First-principles data

Calculations on the lithium calcium hydride LiCaH$_{3}$ [R$\bar{3}$c, no. 167] with HSE06 hybrid DFT yield a computed band gap of 3.53 eV. Calculations on CsScCl2F2 [P4/mmm] with r²SCAN+rVV10 yield a computed E$_{g}$ (direct) of 4.90 eV. Calculations on the barium molybdenum oxide Ba$_{2}$MoO$_{5}$ [Pnma, no. 62] with r2SCAN meta-GGA yield a Wulff-shape surface energy Σγ_hkl A$_{hkl}$/ΣA_hkl of 0.54 J m-2, a fractional area of the dominant set of symmetry-equivalent faces on the Wulff polyhedron of 48 %, a flatness of the equilibrium crystal shape of 1.03, an equilibrium crystal shape (ECS) elongation of 1.68, a degree of sphericity of the equilibrium crystal habit of 0.87 and an energy of formation of a 5 nm nanocrystal of -2.747 eV per atom. Calculations on a (201)-oriented surface of intermetallic Ti$_{2}$Pd$_{2}$In [P4/mbm, no. 127] with RPBE yield a RPBE energy of CH$_{4}$ fragments coadsorbed on neighboring sites of 0.31 eV. Calculations on intermetallic NpAu$_{2}$Cd$_{2}$ [C2/m, no. 12] with r2SCAN meta-GGA yield a maximum local magnetic moment of 3.82 Bohr magnetons, a magnetisation μ$_{0M}$ of 0.00 T, a magnitude of the spin polarisation P at the Fermi energy of 0.0 % and an energetic preference for ferromagnetism over the lowest-lying alternative ordering of -154.8 meV per magnetic atom. Calculations on Si: the Si(001) surface with 1 C, 1 O and 1 H added, structure cce3fd with our DFT code (PBEsol) yield an energy change from the start of -0.42 eV. Calculations on orthorhombic SmNi4Sb [Cmmm] with DFT (PBEsol) (remark: 4f moments left out) yield a magnetic moment of 0.00 μB per atom. Calculations on beta-PdBi$_{2}$ (compare: structure) with LDA against the same structure yield a total energy in the local density approximation minus that of the lower structure in the attempt's report of 52 meV/atom. Calculations on Zn$_{3}$S$_{2}$F$_{2}$ [Cm, no. 8] with r2SCAN meta-GGA yield a ρ$_{calc}$ of 3.29 g cm⁻³, an E$_{hull}$ (compound itself excluded from the hull) of 124 meV/atom and a cohesive energy of 3.27 eV per atom. With r²SCAN+rVV10, we obtain for intermetallic ThPd [Pnma, no. 62] a magnetic moment of 0.00 μB per atom. Calculations on Al on Ti's site in PbTiO3 [R3m] with the study of a defect (r²SCAN, against HSE06's band edges, with one trapped carrier's self-interaction removed) yield a defect formation enthalpy at mid-gap E$_{F}$ under the growth conditions most favourable to the defect of -0.03 eV. With r²SCAN+rVV10, we obtain for intermetallic LiRu$_{2}$Al$_{3}$ [P4/mmm, no. 123] a formation enthalpy of -0.57 eV per atom. With PBE surface energies in the Wulff construction, we obtain for ordered fcc (L1_2) Ir$_{3}$Ti at a degree of Ti richness of 0.05 an area fraction of the dominant facets of 86.1 %. Calculations on Cu Σ5(210) with B and Mo with our DFT code (PBE) yield a W$_{sep}$ of 3.04 J m-2, an energy of segregation of -1.55 eV per solute and a grain boundary excess volume per unit area of 0.910 Å. With r2SCAN meta-GGA, we obtain for a (001)-oriented surface of palladium phosphide Pd$_{9}$P [Cm, no. 8] (terminated at a different atomic plane) a surface energy per unit area of 1.41 J m-2. Calculations on Bi2ScO4Cl [P4/mmm] (start: r²SCAN) with G₀W₀@r²SCAN yield a minimum direct G0W0 band gap (r2SCAN starting point) of 3.21 eV and a lowest direct bandgap relative to the fundamental bandgap (one-shot GW from r2SCAN) of 0.12 eV. Calculations on a (111)-oriented surface of intermetallic AcPt$_{2}$Pb$_{2}$ [P2$_{1}$/m, no. 11] with r2SCAN meta-GGA yield an electron work function of 3.83 eV. Calculations on Al2B3 [R-3m] with r2SCAN meta-GGA yield a magnetic moment of 0.00 μB per atom. With r²SCAN+rVV10, we obtain for MoSi2N4 [P63/mmc] a magnetic moment of 0.00 μB per atom. Calculations on a (010)-oriented surface of actinium iridium boride AcIr$_{2}$B$_{2}$ [Fddd, no. 70] with DFT (PBE) yield an electron work function of 3.71 eV. Calculations on a hole in zircon HfSiO4 at strains of 0% and −3% with HSE with exact exchange tuned to Koopmans' condition for each design yield a polaron self-trapping energy of 0.398 eV, a migration energy E$_{m}$ of 0.167 eV, an optical trap depth of 1.87 eV and a remaining energy (after removal of the hole) of 0.000 eV. Calculations on D in Ir with 220 ppm Ru at 530 °C with DFT (PBE) yield a migration energy E$_{m}$ of 0.414 eV and a trap binding energy E$_{b}$ of 0.0864 eV. With VASP (PBEsol with hybrid band edges), we obtain for Zn-doped GaSe (10^17.5 cm⁻³) grown at 900 °C with an anion share of 0.7 a base-10 logarithm of the hole concentration per cm³ of 14.57, a log₁₀(solubility/cm⁻³) of 18.59 and a dopant supersaturation of -0.456 eV. Calculations on CdSb2O6 [P21212] with r²SCAN+rVV10 yield a magnetic moment of 0.00 μB per atom.